First-principles data

NaSm(CO3)2 (space group Pmc21) by PBE0 (remark: 4f levels left out) → calculated energy gap 7.40 eV
Sc$_5$Mg (space group R-3m, No. 166) by DFT (r2SCAN) → calculated energy gap 0.00 eV